Simulation summary

According to r²SCAN+rVV10, GeI3(11-23) (#148) has a γ_surf of 0.13 J/m2.